Simulation summary

formula	case	theory	remark	log10 of the uptake rate on Si3N4 over that on SiO2 (150 °C)	log10 of the uptake rate on Si3N4 over that on SiO2 (250 °C)	log10 of the uptake rate on Si3N4 over that on SiO2 (350 °C)
amorphous Si3N4 surface with 4.3 NH2 and 4.3 NH groups per nm², as against an amorphous SiO2 surface with 4.1 OH groups per nm²	initial uptake of (cyclopentadienyl)tris(dimethylamido)hafnium with no inhibitor, precursor supplied at 10 Pa	transition-state theory on rev-vdW-DF2//r2SCAN+rVV10 (no better than guessing on published processes)	this method missed its lab check on sticking probabilities; first steps on ideal surfaces, not a film's selectivity; one patch of a glass that a learned potential made; the slab has a lower form; this approach missed its lab check on selectivity; uptake on Si3N4 may be too low	-4.7	-5.4	-5.8